Computed values

Within HISS, Al$_{\mathrm{Si}}$ in ZrSiO$_4$ [I4$_1$/amd, tetragonal] (M$_{tot}$ = 1 μ_B at q = 0, M$_{tot}$ = 0 μ_B at q = -1) (remark: the same atoms are lower as another defect; such values missed their lab check) is found to have an effective phonon energy (charge 0, along the 0/-1 configuration coordinate) of 38 meV, a relaxation energy (charge -1, from the geometry of charge 0) of 1.57 eV, a Huang Rhys factor (charge -1, from the geometry of charge 0) of 33, an effective phonon energy (charge -1, along the 0/-1 configuration coordinate) of 43 meV and an emission width at 0 K (electron capture at charge 0) of 0.65 eV. An O atom (neighbours In at 2.14 Å (which has 6 O), In at 2.20 Å (6 O), In at 2.20 Å (5 O), In at 2.24 Å (6 O)) in amorphous In-Ga-Zn-O (In:Ga:Zn = 3:1:1) (pristine, quenched model 6, 1 eV broadening, energies calibrated against the measured ZnO peak) was studied in r²SCAN with half a core hole (remark: not checked against measurements; a learned potential made the glass), where its peak cross-section of the O K-edge absorption (1st of 2 peaks) equals 1.50 Mb and its peak cross-section of the O K-edge absorption (2nd of 2 peaks) equals 1.20 Mb. The F$_{\mathrm{O}}$–P$_{\mathrm{Si}}$ pair in HfSiO$_4$ [I4$_1$/amd, tetragonal] (charge +1, spin 1/2, about Cs symmetry, nucleus: O with 1 Si at 1.64 Å and 2 Hf at 2.13 to 2.28 Å, 2.78 Å from the atom with the most spin, mean of 2 alike) was studied in r²SCAN on HSE06 geometries (remark: this charge is never the stable one), where its quadrupole coupling eQVzz/h of ¹⁷O equals -2.55 MHz and its net spin on the atom (in its Voronoi cell) equals 0.054 electrons. The band of the O-H stretch of weakly hydrogen-bonded OH bonded to Si (one mode per cell) at the reacting site after the step O-HfCl3* + H2Se → O-HfCl2(SeH)* + HCl (earlier: HfCl4 binds at O-H and loses Cl as HCl) on α-cristobalite SiO$_2$(101) surface with 4.9 single silanol groups per nm² (cell area 1.6 nm²) was studied in rev-vdW-DF2 (remark: the product may have lower forms), where its mean length of the stretching bonds equals 0.992 Å. Y$_{\mathrm{Al}}$ in wurtzite AlN (charge +1, spin 1/2, about Cs symmetry, nucleus: Y with 5 N at 2.14 to 2.84 Å, part of the defect, 2.21 Å from the atom with the most spin) was studied in r²SCAN on HSE06 geometries (remark: the isotropic part lacks core polarization), where its isotropic ⁸⁹Y hyperfine coupling a equals -0.78 MHz and its axial ⁸⁹Y hyperfine coupling b (A∥ = a + 2b) equals -13.9 MHz. the reaction MoO2(acac)2* → MoO2(CH3C(O)CC(CH3)O)(acac)* + H* on Mo(110) precovered with 9.1 O per nm² (1.75 nm² cell, acac: acetylacetonate) was studied in harmonic transition-state theory on optB88-vdW//rev-vdW-DF2 (remark: the same calculation in rev-vdW-DF2 missed its lab check on clean surfaces' barriers; the barrier may be too high, as the path starts above the reactants' lowest state; may be too fast, as any rise to the separated fragments isn't counted), where its log10 of the forward rate constant in s⁻¹ (200 °C) equals 0.8, its log10 of the forward rate constant in s⁻¹ (300 °C) equals 3.0, its log10 of the forward rate constant in s⁻¹ (400 °C) equals 4.6 and its log10 of the reaction probability per collision from the gas (300 °C, if the layer doesn't block it) equals 0.0. Within HSE06 ΔSCF, an O atom (bonded to 4 Hf at 2.06 to 2.51 Å; 2.6 Å from the defect's centre; 4.3 Å into the amorphous HfO2 from the interface) at an O vacancy (charge -2; spin moment 2 μB; 5.1 Å into the amorphous HfO2 from the interface) in a stack of non-crystalline HfO$_2$ layer over a non-crystalline Al$_2$O$_3$ underlayer (remark: atoms' shifts narrowly missed their lab check; one small model of the interface; the mean of any spin-split line; includes a wider rearrangement of the stack) is found to have a core-level O 1s binding-energy shift (relative to the same atom without the defect) of -0.37 eV. Within PBEsol ΔSCF on r²SCAN geometries, Ca on Ga's site next to Ti on Ga's site in beta-Ga2O3 [C2/m] (charge 0, on the Ga site with 6 O at 1.94 to 2.07 Å, atom: Ti with 6 O at 1.81 to 2.11 Å, part of the defect) (remark: such values missed their lab check, which had only other elements; less sure, as charge may have moved towards the hole) is found to have a core-level Ti 2p binding-energy shift (relative to Ti on Ga's site at charge +1) of -0.54 eV. Within r²SCAN, substitutional beryllium on an tantalum site in a-Ru$_{37}$Ta$_{37}$N$_{26}$ (averaged over the different sites) (remark: not checked against measurements; a learned potential made the glass; only 1 site gave a value; sites were chosen for an easy hop of the host's atom) is found to have a barrier to hop into a neighbouring Ta vacancy of 0.05 eV. Within r²SCAN+rVV10 on rev-vdW-DF2 geometries, an ordered monolayer of the alcohol C12H26O (R-OH → RO* + ½ H2, R = dodecyl) on pristine Rh(111) (Γ = 5.36 molecules nm⁻², 1/cell) (remark: this kind of calculation missed its lab check; such changes were mostly too negative) is found to have a change in work function on coating of -1.58 eV. Within r²SCAN, Fe migration by the interstitial mechanism in W2N [I41/amd] is found to have a Bader charge of Fe (at the transition state) of -0.03 e, a magnetic moment of Fe (at the transition state) of 0 μB, a relaxation volume (at the transition state) of 17.0 Å³, a shortest Fe-N distance (at the transition state) of 2.01 Å and a shortest Fe-W distance (at the transition state) of 2.12 Å. a single Ga adatom on bare TiN(100) was studied in r²SCAN+rVV10 (remark: this method missed its lab check on barriers), where its hopping diffusion barrier in the easiest direction equals 0.390 eV. C on O's site in alpha-Al2O3 [R-3c] (charge -2) was studied in r²SCAN + T-matrix (remark: not checked against measurements; the defect's scattering is probably a little low; a charged defect's resonance can depend on the cell's size; the change in the bonds probably reaches beyond the atoms calculated), where its lowest resonant phonon-scattering frequency (sharp or broad, from the scattering phase shifts) equals 6.4 THz. Within harmonic transition-state theory on optB88-vdW//rev-vdW-DF2, the reaction Ti(CH3)2(Cp)* → Ti(CH3)2* + (Cp)* on Si-terminated TiSi(210) (axes b < c < a) (remark: the same calculation in rev-vdW-DF2 missed its lab check on barriers; DFT didn't follow the whole path) is found to have a log10 of the forward rate constant in s⁻¹ (200 °C) of 2.0, a log10 of the forward rate constant in s⁻¹ (300 °C) of 4.1, a log10 of the forward rate constant in s⁻¹ (400 °C) of 5.7 and a log10 of the backward rate constant in s⁻¹ (300 °C, per site at unit coverages) of 6.8. Within HISS, interstitial N near the interface of amorphous Al2O3 on amorphous InGaZn4O7 (1.7 Å into the amorphous InGaZn4O7 from interface 1, bonded to 1 Al + 2 O at charge +3, bonded to 1 O + 3 Zn at charge -1) (remark: one site in one model; a metastable level in HSE06; the glass itself may hold the carrier; its depth differs with its charge; the same calculation in HSE06 missed its lab check) is found to have a transition level above valence band of amorphous InGaZn4O7 (+1/0) of 2.52 eV. Nb on W's site beside C on Se's site in free-standing monolayer 2H-WSe2 was studied in r²SCAN+rVV10 with spin–orbit coupling (remark: such values missed their lab check), where its transition level above valence band (+1/0) equals -0.39 eV, its transition level below conduction band (+1/0) equals 1.80 eV, its transition level relative to the vacuum level (+1/0) equals -5.48 eV, its transition level above valence band (0/-1) equals 0.38 eV, its transition level below conduction band (0/-1) equals 1.03 eV and its transition level relative to the vacuum level (0/-1) equals -4.70 eV. Within RPBE at r²SCAN's lattice, the Ga$_{\mathrm{Mg}}$–N$_{\mathrm{O}}$ pair in rock-salt MgO (charge 0, C4v symmetry, local vibrational mode: the only one, mainly a stretch of Ga-N) (remark: its lab check passed, but had no case like this; may lie within the host's longitudinal optical band) is found to have a harmonic wavenumber of 710 cm-1. Within r²SCAN, substitutional Cu on the Zn site at a mixed-type threading dislocation with b = a + c in ZnO [P6$_3$mc, hexagonal] (1/3⟨11-23⟩ dislocation on (1-100), line parallel to [0001], energetically preferred core among those found, defect–defect distance along the line 10.4 Å) is found to have a distance from Cu to its nearest atom (in the bulk, charge 0) of 1.89 Å, a Löwdin charge of Cu (in the bulk, charge 0) of 1.22 e, a Hirshfeld moment of Cu (in the bulk, charge 0) of 0.70 μB and a relaxation volume (in the bulk, charge 0) of -0.3 Å³. A C atom (bonded to 3 H and C; one of 2 alike) of intact adsorbed iPrOH on hydroxylated m-HfO$_2$(-111) with 2.3 terminal OH, 2.3 bridging OH and 2.3 H$_2$O per nm² (0.76 nm⁻² coverage) was studied in r²SCAN+rVV10, where its bond length C-H equals 1.09 Å, its bond length C-C equals 1.51 Å and its height above the adsorbate-free surface's top heavy atom equals 2.0 Å. Within LC-ωPBE-D3(BJ)/SMD//B3LYP-D4 with no outer waters, the aqueous conversion of [Au(C2H3O2)2(H2O)2]⁺ (square planar, singlet, ligand bound by 2 carboxyl O) to [Au(C2H3O2)(C2H4O2)(OH)(H2O)]⁺ (square planar, singlet, ligand bound by 2 carboxyl O, protonated at carboxyl O) (balanced by liquid water; ligand, in any protonation state: acetate) (remark: not checked against measurements) is found to have a standard Gibbs energy change at 25 °C of 16.3 kJ/mol. inward migration of atomic oxygen at the (10-11) surface of ruthenium (1.5 O atoms/nm², from the lowest-energy site within 2.15 Å below the surface to the lowest-energy site at a depth of 2.15–4.3 Å) was studied in BEEF-vdW on rescaled rev-vdW-DF2 geometries (remark: the same calculation in rev-vdW-DF2 missed its lab check), where its overall barrier (without zero-point energy) equals 2.15 eV. Within ωB97M-V/SMD//B3LYP-D4, the aqueous hydrolysis of the silicon model compound Si(SiH$_3$)F$_2$-SiH$_3$ at the Si-Si bond (associative pathway in pure water, 6 extra explicit H2O) (remark: this method missed its lab check) is found to have an electronic energy of the product complex relative to the separated reactants of -142.7 kJ/mol. Within optB88-vdW//rev-vdW-DF2, the reaction HfCp2* → Hf(cyclo[CCHCHCHCH])(Cp)* + H* on Hf/N-terminated HfN(100) (remark: this method puts whole depositions too far uphill) is found to have a reaction energy (each species adsorbed separately) of -0.75 eV. Within RPBE on rescaled r²SCAN geometries, S bound to the Al vacancy in Ru$_2$Al$_3$ [I4/mmm, tetragonal] (symmetry-distinct Al site of lowest energy, 4 S–Ru and 5 S–Al contacts) (remark: not checked against measurements) is found to have a binding energy of interstitial S to the vacancy (positive if they attract, without zero-point energy) of 4.29 eV and a binding energy of interstitial S to the vacancy (positive if they attract, with zero-point energy from r2SCAN) of 4.31 eV. Within LC-ωPBE-D3(BJ)/SMD//B3LYP-D4 with no outer waters, the aqueous conversion of [TaO(C6H4NO2)(OH)3]⁻ (distorted octahedral, singlet, ligand bound by 1 carboxyl O and 1 ring N) to [Ta(C6H4NO2)(OH)5]⁻ (pentagonal bipyramidal, singlet, ligand bound by 1 carboxyl O and 1 ring N) (balanced by liquid water; ligand, in any protonation state: picolinate) (remark: not checked against measurements) is found to have a standard Gibbs energy change at 25 °C of 30.0 kJ/mol. a free-standing (100) film of 6 cation layers cut from polar orthorhombic (Pca21) Hf0.5Zr0.5O2 (polar axis c, Hf and Zr in alternate planes, 1×2 cell, bare, doped with 2 In for Hf and 1 O vacancy per 51 Å² cell, dopants in the outermost cation layer at the face with the lower vacuum level before doping) was studied in r²SCAN+rVV10 (remark: this method missed its lab check; the doped film is only metastable; the doped film is only metastable with the dopants in the middle; includes a rearrangement of a face with the dopants in the middle), where its segregation energy from the film's middle (negative if favorable) equals -0.634 eV per In. Pca2₁ Hf$_{0.25}$Zr$_{0.75}$O$_2$ with 12.5% Ga on cation sites, compensated by vacancies on 3.12% of O sites (0 GPa, Zr$_{21}$Hf$_7$Ga$_4$O$_{62}$ quasirandom supercell, single configuration, single domain, 1-axis on the long axis, 3-axis on the polarization vector as defined from cubic fluorite) was studied in r²SCAN+rVV10 (remark: not checked against measurements; the polar phase is strongly distorted), where its piezoelectric constant d33,f of a clamped film (along c) equals -3.77 pm/V. Within RPBE on rescaled r²SCAN geometries, S$_{\mathrm{i}}$ in PtAl$_2$ [Fm-3m, cubic] (S kicks out one Pt and occupies its site, S$_2$ partial pressure of 1 bar, neglecting compound formation) (remark: not checked against measurements; the lowest interstitial has a host atom off its site, which may take a high barrier to reach; in the undisturbed crystal it would dissolve less, bind to vacancies much more strongly and perhaps move faster) is found to have a log10 of the solubility in S atoms per host atom (800 °C) of -2.4. Randomly placed Y atoms on Al sites in Al3Y [P63/mmc] (6.2 per 100 lattice sites, or 8% of the Al sites) was studied in r²SCAN on PBEsol geometries, where its density of states at the Fermi level equals 0.42 states/(eV atom). the aqueous cleavage of the Si-O bond of Si(OH)2F-OSi(OH)3 (a cluster model of SiO2) by acid hydrolysis with H3O⁺ (1 further explicit water, etchant at 1 mol/L, associative path) was studied in ωB97M-V/SMD//B3LYP-D4 (remark: this method missed its lab check; no saddle was found, so a constrained structure stands in for it; in ωB97M-V/SMD it lies below a neighboring minimum, so is no barrier from that side; with so few waters the separated reactants lie too high, so the etchant seems too reactive), where its Gibbs energy of the fourth transition state relative to the separated reactants (Si-O breaks, 25 °C) equals 85.2 kJ/mol. Within HSE06 on r²SCAN geometries, an H atom (neighbours Zn at 1.55 Å (which has 2 O), Zn at 1.81 Å (4 O); nearest O at 2.56 and 2.56 Å) at an O vacancy holding two H (charge 0; as two H on metals; the missing O was bonded to 3 In and 1 Ga; nearest metals Ga at 1.9 Å, In at 2.3 Å, In at 2.4 Å, In at 2.8 Å and Zn at 3.3 Å) in low-density non-crystalline InGaZnO$_4$ (mass density 5.53 g/cm³) (remark: such values missed their lab check, which had only other elements; a learned potential made the glass; includes a lasting rearrangement of the glass) is found to have a quadrupole coupling C_Q of ²H of 0.078 MHz and a field-gradient asymmetry η of 0.28. Within HSE06 on r²SCAN geometries, an O atom (bonded to 1 In and 3 Zn; 3.33 Å from the defect) at interstitial H (charge -1; as a hydroxyl; nearest metals Zn at 2.5 Å, Zn at 2.8 Å, In at 2.8 Å, In at 2.8 Å and Zn at 2.8 Å) in amorphous In-Ga-Zn-O (In:Ga:Zn = 5:1:3) (remark: such values missed their lab check; a learned potential made the glass; it may ionize in a larger cell; metals trap two of the electrons, and in HSE06 such forms are almost never as stable as charge +1; includes a lasting rearrangement of the glass) is found to have a quadrupole coupling C_Q of ¹⁷O of -3.18 MHz.